{"compound": "Si(OH)₃–OSi(OH)₃ + H2O (aqueous Si–O cleavage assisted by NH₃, SiO₂ cluster model)", "system": "associative pathway, 3 additional explicit waters, etchant concentration 1 mol/L", "method": "ωB97M-V/C-PCM//B3LYP-D4", "remark": "this method missed its lab check", "Gibbs free energy barrier at 25 °C (largest rise from the reactants or any preceding minimum) [kJ/mol]": 55.7, "lg(k/s⁻¹) per bond from Eyring theory at 25 °C and c(etchant) = 1 mol/L": 3.0}
{"compound": "the aqueous cleavage of the Si-H bond of Si(OSiH3)3-H (a cluster model of silicon's native oxide) by HF with HCl", "system": "3 further explicit waters, etchant at 1 mol/L, its parts already together, associative path", "method": "PBE0-D3(BJ)/SMD//B3LYP-D4", "remark": "this method missed its lab check", "Gibbs free energy barrier at 25 °C (largest rise from the reactants or any preceding minimum) [kJ/mol]": 97.2, "log10 k (Eyring, per bond, k in s⁻¹, 25 °C, 1 M preassociated etchant)": -4.2}
{"compound": "Si(OSiH₃)₂F–OSiH₃ + H2O (aqueous Si–O cleavage assisted by HF, SiO₂ cluster model)", "system": "extra explicit waters: 3, etchant: 1 M, mechanism: associative, path: alternative to the lowest found", "method": "ωB97M-V/SMD//B3LYP-D4", "remark": "this method missed its lab check", "Gibbs free energy barrier at 25 °C (largest rise from the reactants or any preceding minimum) [kJ/mol]": 69.9}
{"compound": "aqueous SiH₂(OH)-Ge(GeH₃)₃ + F⁻ reaction (Si–Ge cleavage, SiGe cluster model)", "system": "associative pathway, 3 additional explicit waters, etchant concentration 1 mol/L", "method": "LC-ωPBE-D3(BJ)/SMD//B3LYP-D4", "remark": "this method missed its lab check; ωB97M-V's barriers for Ge and SiGe are far above those from measured etch rates", "Gibbs free energy barrier at 25 °C (largest rise from the reactants or any preceding minimum) [kJ/mol]": 57.5, "lg(k/s⁻¹) per bond from Eyring theory at 25 °C and c(etchant) = 1 mol/L": 2.7}
{"compound": "the aqueous cleavage of the Si-O bond of Si(OH)F2-OSi(OH)3 (a cluster model of SiO2) by HF with H3O⁺", "system": "3 further explicit waters, etchant at 1 mol/L, its parts already together, an alternative to the lowest path found, associative path", "method": "ωB97M-V/C-PCM//B3LYP-D4", "remark": "this method missed its lab check", "Gibbs free energy barrier at 25 °C (largest rise from the reactants or any preceding minimum) [kJ/mol]": 57.5}
{"compound": "the aqueous cleavage of the Si-N bond of Si(NHSiH3)2(OH)-NHSiH3 (a cluster model of silicon nitride) by water (helped by NH3)", "system": "3 further explicit waters, etchant at 1 mol/L, an alternative to the lowest path found, associative path", "method": "ωB97M-V/C-PCM//B3LYP-D4", "remark": "this method missed its lab check; ωB97M-V's Si-N barriers are far below those from measured etch rates", "Gibbs free energy barrier at 25 °C (largest rise from the reactants or any preceding minimum) [kJ/mol]": 77.6}
{"compound": "Si(OH)₃–OSi(OH)₃ + H2O (aqueous Si–O cleavage assisted by HF, SiO₂ cluster model)", "system": "extra explicit waters: 3, etchant: 1 M, mechanism: associative, path: alternative to the lowest found", "method": "r²SCAN-D4/SMD//B3LYP-D4", "remark": "this method missed its lab check", "Gibbs free energy barrier at 25 °C (largest rise from the reactants or any preceding minimum) [kJ/mol]": 74.3}
{"compound": "aqueous oxidation of the Si-H bond of Si(OSiH3)2(SiH3)-H (a cluster model of silicon's native oxide) by peracetic acid", "system": "3 extra explicit H2O, [etchant] = 1 M, multistep oxidation pathway", "method": "LC-ωPBE-D3(BJ)/SMD//B3LYP-D4", "remark": "this method missed its lab check", "Gibbs free energy barrier at 25 °C (largest rise from the reactants or any preceding minimum) [kJ/mol]": 114.5, "lg(k/s⁻¹) per bond from Eyring theory at 25 °C and c(etchant) = 1 mol/L": -7.3}
{"compound": "aqueous cleavage of the Si-O bond of Si(CH3)(OH)2-OSiH3 (a cluster model of a low-k organosilicate) by HF with acetic acid", "system": "3 additional explicit water molecules, 1 M preassociated etchant, alternative associative pathway, not the lowest path found", "method": "PBE0-D3(BJ)/SMD//B3LYP-D4", "remark": "this method missed its lab check", "Gibbs free energy barrier at 25 °C (largest rise from the reactants or any preceding minimum) [kJ/mol]": 59.0}
{"compound": "aqueous Si(OSiH₃)(OH)F-OSiH₃ + OH⁻ reaction (Si–O cleavage, SiO₂ cluster model)", "system": "extra explicit waters: 3, etchant: 1 M, mechanism: associative, path: alternative to the lowest found", "method": "PBE0-D3(BJ)/SMD//B3LYP-D4", "remark": "this method missed its lab check", "Gibbs free energy barrier at 25 °C (largest rise from the reactants or any preceding minimum) [kJ/mol]": 66.5}
{"compound": "HF-induced splitting of InCl₂(H₂O)-SbH₂ (InSb model cluster) at its In–Sb bond under aqueous conditions", "system": "explicit solvation by 3 further H2O, 1 mol dm⁻³ etchant, mechanism in which the metal first coordinates the new ligand", "method": "r²SCAN-D4/SMD//B3LYP-D4", "remark": "this method missed its lab check; the metal has fewer neighbors than in many solids, so may react far more easily than its film; the metal may hold too few waters; ωB97M-V's barriers on metals are below measured ones", "Gibbs free energy barrier at 25 °C (largest rise from the reactants or any preceding minimum) [kJ/mol]": 92.9, "lg(k/s⁻¹) per bond from Eyring theory at 25 °C and c(etchant) = 1 mol/L": -3.5}
{"compound": "the aqueous oxidation of the Si-Si bond of SiH(OH)2-SiH3 (a cluster model of silicon) by HO2⁻", "system": "3 further explicit waters, etchant at 1 mol/L, multistep oxidation", "method": "PBE0-D3(BJ)/SMD//B3LYP-D4", "remark": "this method missed its lab check", "Gibbs free energy barrier at 25 °C (largest rise from the reactants or any preceding minimum) [kJ/mol]": 35.8, "lg(k/s⁻¹) per bond from Eyring theory at 25 °C and c(etchant) = 1 mol/L": 6.5}
{"compound": "hydrolytic cleavage of Si–H by liquid water in the Si(GeH₃)₃–H cluster representing SiGe", "system": "associative mechanism, in pure water, 3 extra water molecules treated explicitly", "method": "PBE0-D3(BJ)/SMD//B3LYP-D4", "remark": "this method missed its lab check", "Gibbs free energy barrier at 25 °C (largest rise from the reactants or any preceding minimum) [kJ/mol]": 130.5, "log10(k_Eyring/s⁻¹) per bond at 25 °C in pure water": -10.1}
{"compound": "aqueous Ge(OH)₃-OGe(OH)₃ + HF + H₃O⁺ reaction (Ge–O cleavage, GeO₂ cluster model)", "system": "explicit solvation by 3 extra waters, 1 molar etchant in preassociated form, associative channel", "method": "PBE0-D3(BJ)/SMD//B3LYP-D4", "remark": "this method missed its lab check", "Gibbs free energy barrier at 25 °C (largest rise from the reactants or any preceding minimum) [kJ/mol]": 32.6, "log10 k (Eyring, per bond, k in s⁻¹, 25 °C, 1 M preassociated etchant)": 7.1}
{"compound": "the aqueous cleavage of the Si-O bond of SiF3-OSO2OH (a cluster model of SiO2 in sulfuric acid) by F⁻", "system": "3 further explicit waters, etchant at 1 mol/L, an alternative to the lowest path found, associative path", "method": "ωB97M-V/C-PCM//B3LYP-D4", "remark": "this method missed its lab check", "Gibbs free energy barrier at 25 °C (largest rise from the reactants or any preceding minimum) [kJ/mol]": 19.6}
{"compound": "aqueous GeH₃-SnH₃ + F⁻ reaction (Ge–Sn cleavage, GeSn cluster model)", "system": "3 additional explicit water molecules, 1 M etchant, direct pathway without adduct formation", "method": "ωB97M-V/C-PCM//B3LYP-D4", "remark": "this method missed its lab check", "Gibbs free energy barrier at 25 °C (largest rise from the reactants or any preceding minimum) [kJ/mol]": 131.4, "lg(k/s⁻¹) per bond from Eyring theory at 25 °C and c(etchant) = 1 mol/L": -10.2}
{"compound": "aqueous Si(OSiH₃)₂(OCH₃)-OSiH₃ + HF + H₃O⁺ reaction (Si–O cleavage, SiO₂ cluster model)", "system": "3 additional explicit water molecules, 1 M preassociated etchant, alternative associative pathway, not the lowest path found", "method": "PBE0-D3(BJ)/SMD//B3LYP-D4", "remark": "this method missed its lab check", "Gibbs free energy barrier at 25 °C (largest rise from the reactants or any preceding minimum) [kJ/mol]": 70.2}
{"compound": "the aqueous cleavage of the Si-C bond of Si(OH)3-CH3 (a cluster model of a low-k organosilicate) by HF", "system": "3 further explicit waters, etchant at 1 mol/L, an alternative to the lowest path found, associative path", "method": "ωB97M-V/SMD//B3LYP-D4", "remark": "this method missed its lab check", "Gibbs free energy barrier at 25 °C (largest rise from the reactants or any preceding minimum) [kJ/mol]": 171.2}
{"compound": "aqueous SiH₂(OH)-Ge(SiH₃)₃ + F⁻ reaction (Si–Ge cleavage, SiGe cluster model)", "system": "associative pathway, 3 additional explicit waters, etchant concentration 1 mol/L", "method": "PBE0-D3(BJ)/SMD//B3LYP-D4", "remark": "this method missed its lab check; ωB97M-V's barriers for Ge and SiGe are far above those from measured etch rates", "Gibbs free energy barrier at 25 °C (largest rise from the reactants or any preceding minimum) [kJ/mol]": 48.5, "lg(k/s⁻¹) per bond from Eyring theory at 25 °C and c(etchant) = 1 mol/L": 4.3}
{"compound": "aqueous reaction SiF₃-N(SiH₃)₂ + HF + H₃PO₄ (Si–N cleavage, silicon nitride cluster model)", "system": "explicit solvation by 3 extra waters, 1 molar etchant in preassociated form, associative channel", "method": "LC-ωPBE-D3(BJ)/SMD//B3LYP-D4", "remark": "this method missed its lab check; ωB97M-V's Si-N barriers are far below those from measured etch rates", "ΔG‡(25 °C, largest rise from reactants or any earlier minimum, incl. off-path) [kJ/mol]": 51.4, "log10 k (Eyring, per bond, k in s⁻¹, 25 °C, 1 M preassociated etchant)": 3.8}
{"compound": "oxidation of the Si–Ge bond in the SiGe cluster model SiH(OH)₂-GeH₃ by H₂O₂ in aqueous solution", "system": "microsolvated by 3 additional H2O, etchant at 1 M, multistep oxidative route, not the lowest identified", "method": "ωB97M-V/SMD//B3LYP-D4", "remark": "this method missed its lab check; ωB97M-V's barriers for Ge and SiGe are far above those from measured etch rates", "Gibbs free energy barrier at 25 °C (largest rise from the reactants or any preceding minimum) [kJ/mol]": 118.0}
{"compound": "aqueous cleavage of the Si-H bond of Si(SiH3)3-H (a cluster model of silicon) by two HF", "system": "1 M pre-complexed etchant, +3 explicit H2O, direct reaction, no adduct formed", "method": "DLPNO-CCSD(T)/CBS//B3LYP-D4 plus ωB97M-V/SMD solvation", "remark": "this method missed its lab check", "Gibbs free energy barrier at 25 °C (largest rise from the reactants or any preceding minimum) [kJ/mol]": 118.0, "log10 k (Eyring, per bond, k in s⁻¹, 25 °C, 1 M preassociated etchant)": -7.9}
{"compound": "aqueous ScF₂(H₂O)-OSc(OH)₂(H₂O) + HF + H₃O⁺ reaction (Sc–O cleavage, Sc₂O₃ cluster model)", "system": "reactants plus 3 explicit H2O, preformed etchant complex conc. 1 M, incoming group attaches to the metal first", "method": "PBE0-D3(BJ)/SMD//B3LYP-D4", "remark": "this method missed its lab check; the metal has fewer neighbors than in many solids, so may react far more easily than its film; the metal may hold too few waters; ωB97M-V's barriers on metals are below measured ones; forms with a further bridge, which can be much lower, were left out", "Gibbs free energy barrier at 25 °C (largest rise from the reactants or any preceding minimum) [kJ/mol]": 38.8, "log10 k (Eyring, per bond, k in s⁻¹, 25 °C, 1 M preassociated etchant)": 6.0}
{"compound": "reaction of H₃O⁺(aq) with the GaAs model cluster Ga(OH)₂(H₂O)-AsH₂ that hydrolyzes the Ga–As bond", "system": "no further explicit waters, etchant at 1 mol/L, hydrolysis", "method": "r²SCAN-D4/SMD//B3LYP-D4", "remark": "this method missed its lab check; the metal has fewer neighbors than in many solids, so may react far more easily than its film; the metal may hold too few waters; with so few waters the separated reactants lie too high, so the etchant seems too reactive; ωB97M-V's barriers on metals are below measured ones", "Gibbs free energy barrier at 25 °C (largest rise from the reactants or any preceding minimum) [kJ/mol]": 66.3, "lg(k/s⁻¹) per bond from Eyring theory at 25 °C and c(etchant) = 1 mol/L": 1.2}
{"compound": "aqueous SiH(GeH₃)F-GeH₃ + HF₂⁻ reaction (Si–Ge cleavage, SiGe cluster model)", "system": "associative pathway, 3 additional explicit waters, etchant concentration 1 mol/L", "method": "LC-ωPBE-D3(BJ)/SMD//B3LYP-D4", "remark": "this method missed its lab check; rough, as its top isn't a saddle; B3LYP-D4 and ωB97M-V disagree, so the saddle may be misplaced; ωB97M-V's barriers for Ge and SiGe are far above those from measured etch rates", "Gibbs free energy barrier at 25 °C (largest rise from the reactants or any preceding minimum) [kJ/mol]": 77.2, "lg(k/s⁻¹) per bond from Eyring theory at 25 °C and c(etchant) = 1 mol/L": -0.7}
{"compound": "HF-induced splitting of Ge(SiH₃)(OH)₂-SiH₃ (SiGe model cluster) at its Ge–Si bond under aqueous conditions", "system": "1 M etchant, 3 more waters treated explicitly, direct channel with no intermediate adduct, distinct from the lowest-lying path found", "method": "r²SCAN-D4/SMD//B3LYP-D4", "remark": "this method missed its lab check; ωB97M-V's barriers for Ge and SiGe are far above those from measured etch rates", "Gibbs free energy barrier at 25 °C (largest rise from the reactants or any preceding minimum) [kJ/mol]": 142.6}
{"compound": "OH⁻-mediated Si–N bond breaking in the Si(NH₂)₃-NHSiH₃ cluster model of silicon nitride in water", "system": "associative pathway, 3 additional explicit waters, etchant concentration 1 mol/L", "method": "LC-ωPBE-D3(BJ)/SMD//B3LYP-D4", "remark": "this method missed its lab check; ωB97M-V's Si-N barriers are far below those from measured etch rates", "Gibbs free energy barrier at 25 °C (largest rise from the reactants or any preceding minimum) [kJ/mol]": 69.7, "lg(k/s⁻¹) per bond from Eyring theory at 25 °C and c(etchant) = 1 mol/L": 0.6}
{"compound": "the aqueous oxidation of the Si-Sn bond of Si(OH)3-SnH3 (a cluster model of SiGeSn) by HO2⁻", "system": "3 further explicit waters, etchant at 1 mol/L, multistep oxidation", "method": "ωB97M-V/SMD//B3LYP-D4", "remark": "this method missed its lab check", "Gibbs free energy barrier at 25 °C (largest rise from the reactants or any preceding minimum) [kJ/mol]": 36.9, "lg(k/s⁻¹) per bond from Eyring theory at 25 °C and c(etchant) = 1 mol/L": 6.3, "log10 k_Eyring (second order, per bond, k in L mol⁻¹ s⁻¹, dilute limit, 25 °C)": 10.0}
{"compound": "Sn-O bond-breaking reaction in wet etching of Sn silicate by aqueous H₃PO₄ (cluster model Sn(OH)₃-OSi(OH)₃)", "system": "explicit solvation by 3 further H2O, 1 mol dm⁻³ etchant, mechanism in which the metal first coordinates the new ligand", "method": "ωB97M-V/C-PCM//B3LYP-D4", "remark": "this method missed its lab check; the vibrations don't confirm a saddle; the metal has fewer neighbors than in many solids, so may react far more easily than its film; the metal may hold too few waters; ωB97M-V's barriers on metals are below measured ones; forms with a further bridge, which can be much lower, were left out", "Gibbs free energy barrier at 25 °C (largest rise from the reactants or any preceding minimum) [kJ/mol]": 41.2, "lg(k/s⁻¹) per bond from Eyring theory at 25 °C and c(etchant) = 1 mol/L": 5.6}
{"compound": "F⁻-mediated hydrolysis of the Si–O linkage in the SiO₂ model compound Si(OH)F₂-OSiH₃ under aqueous conditions", "system": "associative pathway, 3 additional explicit waters, etchant concentration 1 mol/L", "method": "ωB97M-V/SMD//B3LYP-D4", "remark": "this method missed its lab check", "ΔG‡(25 °C, largest rise from reactants or any earlier minimum, incl. off-path) [kJ/mol]": 61.1, "lg(k/s⁻¹) per bond from Eyring theory at 25 °C and c(etchant) = 1 mol/L": 2.1, "log10 k_Eyring (second order, per bond, k in L mol⁻¹ s⁻¹, dilute limit, 25 °C)": 5.6}
{"compound": "the aqueous cleavage of the Si-O bond of Si(OPO(OH)2)(OSiH3)2-OSiH3 (a cluster model of SiO2) by HF2⁻", "system": "3 further explicit waters, etchant at 1 mol/L, associative path", "method": "ωB97M-V/C-PCM//B3LYP-D4", "remark": "this method missed its lab check", "Gibbs free energy barrier at 25 °C (largest rise from the reactants or any preceding minimum) [kJ/mol]": 30.2, "lg(k/s⁻¹) per bond from Eyring theory at 25 °C and c(etchant) = 1 mol/L": 7.5}
{"compound": "aqueous-phase reaction of H₂O₂ with the aluminum silicate model cluster Al(OH)₂(H₂O)–OSi(OH)₃ that breaks the Al–O bond but preserves the O–O bond", "system": "3 addl. explicit H2O, 1 M etchant, alt. path (not lowest found), ligand association at the metal first", "method": "ωB97M-V/SMD//B3LYP-D4", "remark": "this method missed its lab check; the metal has fewer neighbors than in many solids, so may react far more easily than its film; the metal may hold too few waters; ωB97M-V's barriers on metals are below measured ones; forms with a further bridge, which can be much lower, were left out", "Gibbs free energy barrier at 25 °C (largest rise from the reactants or any preceding minimum) [kJ/mol]": 59.2}